First-principles data

crystal & system & method & remark & result \\
\hline
α-titanium & v_{Ti}-mediated Au_{Ti} diffusion, path: the lowest for long-range travel within one plane & DFT-PBEsol & a rival form or path lies close; this method missed its lab check & ΔP_min, lowest principal value of the transition-state elastic dipole tensor less the orientational average of the ground-state one (P > 0 for expansion) -3.9 eV; middle principal value of the elastic dipole difference between the transition state and the orientational average of the ground state, positive for expansion -1.6 eV; largest principal value of the saddle-point elastic dipole tensor relative to the orientationally averaged ground-state dipole tensor (positive for lattice expansion) 7.4 eV \\
amorphous Al2O3/amorphous SiO2 heterostructure & O vacancy (charge 0; 4.4 Å into the amorphous Al2O3 from the interface; nearest its centre are Al at 1.2 Å, Al at 1.6 Å and O at 2.2 Å) in a stack & PBEsol on HSE06 geometries & atoms' shifts narrowly missed their lab check; one small model of the interface; includes a wider rearrangement of the stack; atoms move off their sites & initial-state ΔBE(O 1s) due to the defect (single atom, lower ΔBE of 2 site types 2.8 Å from defect center) -0.05 eV; defect-induced initial-state O 1s binding-energy shift for one atom 2.8 Å from the defect center (higher-valued of 2 site types at that distance) 0.42 eV; initial-state O 1s XPS shift produced by the defect at a single atomic site 3.0 Å from its center 0.19 eV; initial-state ΔBE(O 1s) due to the defect (single atom, lower ΔBE of 2 site types 3.1 Å from defect center) 0.00 eV; defect-induced initial-state O 1s binding-energy shift for one atom 3.1 Å from the defect center (higher-valued of 2 site types at that distance) 0.16 eV; initial-state Al 2p XPS shift produced by the defect at a single atomic site 3.2 Å from its center -0.08 eV \\
methylated a-SiO2 (SiOCH model) with 2.8 Si-CH3 and 1.4 OH per nm² & reaction OH* + HCOOH → O2CH* + H2O, supercell area 1.45 nm², p_gas = 10 Pa & transition-state theory on optB88-vdW//r²SCAN+rVV10 & not checked against measurements; one patch of a glass that a learned potential made; the slab may have a lower form & Arrhenius activation energy for desorption of the gaseous product at 250 °C 0.26 eV; common logarithm of k_des in s⁻¹ for the volatile product at 250 °C 12.3 \\
Al on W's site in amorphous WSi2 & mean over sites & DFT-r2SCAN & not checked against measurements; a learned potential made the glass; sites were chosen for an easy hop of the host's atom & migration energy for exchange with a neighbouring W vacancy 0.79 eV \\